Computed values

We ran ωB97M-V//ωB97X-D3(BJ) on gaseous Te(OH) (name: hydroxotellurium) and found that its Te 5p share of the extra electron's orbital in the relaxed anion is 90 %, its O 2p share of the extra electron's orbital in the relaxed anion is 9 % and its root-mean-square radius of the extra electron's orbital in the relaxed anion is 1.8 Å.